DFT results

Crystal  Space group  Case  Theory  Remark  Result
Hf1 O4 Si1  I41/amd, no. 141  Re dopant on a Si site (ReSi), 25% Re doping  WC  -  net spin moment of the cell 3 μB; largest spin moment on one atom 1.974 μB
chalcopyrite CuGaTe2  I-42d  Mn substituting for Ga, 1 in 10  r²SCAN  doubtful: the moment doesn't fit the electron count, so bands are partly filled on this k-mesh  net spin moment of the cell 4.751 μB; largest spin moment on one atom 4.401 μB
Zr3Ni4Sb2As2  Fmm2  neutral As vacancy, 33-atom cell  PBEsol  doubtful  net spin moment of the cell 0.362 μB; largest spin moment on one atom 0.034 μB
MgAu2O4  C2/c  neutral Au vacancy, 28-atom cell  r²SCAN  -  net spin moment of the cell 3 μB; largest spin moment on one atom 0.716 μB
Br6 Cs2 Hg1 Sn1  Fm-3m, no. 225  neutral Sn-site vacancy (VSn), 40-site supercell  HSE06+SOC  doubtful  net spin moment of the cell 1.987 μB
cotunnite HfO2  -  Cu dopant on a Hf site (CuHf), 1 of 16 replaced  TASK  -  net spin moment of the cell 2.996 μB; largest spin moment on one atom 0.879 μB
Li3 O4 Ta1  I-43m, no. 217  neutral Li-site vacancy (VLi), 32-site supercell  LDA  -  net spin moment of the cell 0.932 μB; largest spin moment on one atom 0.103 μB
HfTiO4  Pnc2  Sc substituting for Ti, 1 in 4  SCAN+rVV10  -  net spin moment of the cell 1 μB; largest spin moment on one atom 0.168 μB